vdW-DF-C09 predicts that Al2Ir [P4/mmm] has an E_form of -0.59 eV atom⁻¹. PBE gives InAl5P6 [Cm] a ρ of 2.780 g/cm³, an average nearest-neighbour interatomic distance of 2.393 angstrom, a unit-cell edge length a of 14.61 angstrom, a b-axis length of 3.934 angstrom, a lattice parameter c of 9.402 angstrom and an interaxial angle β in the conventional cell of 105.7 degrees. PBEsol gives LiLaVAs2 (lithium lanthanum vanadium arsenide) [Pmmm, No. 47] ((100) in-plane biaxial strain of +2.4%) a calculated band gap of 0.00 eV. PET-OMat-S (machine-learned potential) predicts that intermetallic Co2Ni2Al3 [R-3m, No. 166] ((0001) in-plane biaxial strain of -1.2%) has a strain energy per atom of 3.375 meV/atom and a mean in-plane stress σ_∥ (positive = tensile) of -3.701 GPa. LDA gives Ga3Al2Sb5 [R3m] (-1.5% uniaxial strain along [1-100]) an average volume per atom of 27.8 Å^3/atom. PBEsol gives lead zirconium oxide (PbZrO3) [Amm2, No. 38] (+1.5% strain applied along the [010] axis) a calculated band gap of 2.57 eV. r2SCAN gives Hf3Si5C4Ge4 [Pm, No. 6] (remark: doubtful: it includes the strain energy of another functional's geometry) an E_form of 0.02 eV atom⁻¹. PBEsol gives Ga2AlAs3 (gallium aluminum arsenide) [Imm2, No. 44] ((001) in-plane biaxial strain of +1.5%) an average volume per atom of 23.4 Å^3/atom.